Computed values

HSE gives Ni₃VSe₄ in P4̄2m ((001) in-plane biaxial strain of -1%) an average volume per atom of 18.6 A^3/atom. r²SCAN gives NbTa₂Hf₉O₃ in P3̄m1 (-2.25% [0001] uniaxial strain) a lattice parameter a of 6.291 Å, a cell length c of 7.500 Å, a density of 13.63 g/cc, a mean distance to the closest neighbouring atom of 2.381 Å, a minimum first-shell coordination distance d_min of O of 2.203 Å and a longest O–neighbour distance in the first coordination sphere of 2.206 Å.